formula; symmetry; case; theory; bulk modulus K [GPa]
Mg3VO4 (magnesium vanadium oxide); Pm-3m, no. 221; -; r2SCAN+U; 172
Ba2 F2 S3 Si1; Pnma, no. 62; -; r2SCAN+rVV10; 50
ordered MoSe0.5S1.5; P3m1, no. 156; -; r2SCAN+rVV10; 56
Al2 K1 Na1 S2 Te2; P4212, no. 90; -; r2SCAN+rVV10; 27
Cs1 H1 S4; P1, no. 1; -; r2SCAN+rVV10; 13
Ca2Rh3Si (calcium rhodium silicide); R-3m, no. 166; -; r2SCAN; 129
Cu2NiAl; Pmma; -; r2SCAN; 167
Ta4Nb2PdTe (tantalum niobium palladium telluride); Cmcm, no. 63; -; PBEsol; 153
ScTa2C3; Immm; -; r2SCAN; 282
Cu4 La4 Ni8 S3 Se1 Si20 Y8; Fmm2, no. 42; -; r2SCAN; 110
La3InN2; P63/mmc; -; r2SCAN; 74
niobium digermanide (NbGe2); I4/mmm, no. 139; ISPIN = 1; r2SCAN; 151
CsAuSn15Te15 (cesium gold tin telluride); P1, no. 1; -; r2SCAN; 23
intermetallic Rb2Ni9In11; R-3m, no. 166; -; r2SCAN+rVV10; 46
Cs1 Cu1 S2 Se1 Ti1; Cmc21, no. 36; -; r2SCAN+rVV10; 33
Cu1 Nd3 S7 Si1; P63, no. 173; -; r2SCAN; 72